DFT results

Within SevenNet-0 (machine-learned potential), HfZrSn2O8 (space group I-4, no. 82) is found to have a frequency of the lowest Γ-point optical mode (negative values denote imaginary frequencies) of -27.19 cm-1.